Computed values

[HSE06-D3(BJ)//r2SCAN+rVV10 with a ωB97M-V cluster correction] Ge(110):H (1 H per top Ge), etch step (*Ge)(*GeH)2Ge(NH2) + H2O(g) → (*Ge)(*GeH)Ge(NH2)(OH) + *GeH2 (H2O breaking the Ge-Ge chain bond), 1.36 nm² surface cell (remark: not checked against measurements): adsorption energy before reaction (negative if bound) = -0.34 eV, reaction energy (from the separated reactants to the product) = 0.93 eV
[rev-vdW-DF2//r2SCAN+rVV10] Si(100)-(2×1):H, one H per surface dimer atom, reaction Si-H* + CoCp(CO)2 → Si-Co(CO)2* + CpH (ligand exchange on a hydrogen-ended surface), 1.18 nm² surface cell (remark: not checked against measurements): adsorption energy before reaction (negative if bound) = -0.39 eV, reaction energy (from the separated reactants to the separated products) = 0.30 eV, reaction energy (from the separated reactants to the adsorbed products, before desorption) = -0.67 eV, desorption energy of the gaseous product = 0.97 eV
[HSE06-D3(BJ)//r2SCAN+rVV10 with a CCSD(T) cluster correction] SiO2(101) (α-cristobalite, 4.9 single silanols/nm²), reaction O-InMe2* + H2Se → O-InMe(SeH)* + CH4 (co-reactant's ligand exchange; following O-H* + InMe3 → O-InMe2* + CH4; the grafted In is bonded to one O and one OH of the surface), 1.63 nm² supercell (remark: not checked against measurements): adsorption energy before reaction (negative if bound) = -0.43 eV, reaction energy (from the separated reactants to the separated products) = -1.44 eV, reaction energy (from the separated reactants to the adsorbed products, before desorption) = -1.57 eV, desorption energy of the gaseous product = 0.13 eV
[HSE06-D3(BJ)//r2SCAN+rVV10] β-Si3N4(0001) with 6.0 NH2 and 6.0 NH per nm², etch step (*N)2(*NH)SiF + HF(g) → (*N)2SiF2···*NH2 (HF adding across the Si-N back bond (to *NH); biaxially strained by -2%), 1.44 nm² cell (remark: not checked against measurements): adsorption energy before reaction (negative if bound) = -0.71 eV